DFT results

1. one added water molecule, intact or split into two hydroxyls, in amorphous Ga-Zn oxide (Ga:Zn = 1:2), at a site beside a void where it rests at charge 0 as two hydroxyls, with O bonded to Ga at 1.90 Å, Zn at 2.03 Å, Zn at 2.44 Å, and O bonded to Zn at 1.99 Å, Zn at 2.05 Å, Zn at 2.36 Å: HISS (remark: a learned potential made the glass; not checked against measurements, and a related check on crystals missed; one site in one model) energy as two hydroxyls less that as the whole molecule -0.51 eV